Calculated properties

When Nb4ScLaK2O12 (I4/mmm) is calculated with SevenNet-0 (machine-learned potential) (remark: doubtful: the cell and its end members may not have kept one structure), the mixing energy relative to KLaNb2O6 and KScNb2O6 in the P4/mmm structure is -7.302 meV atom⁻¹.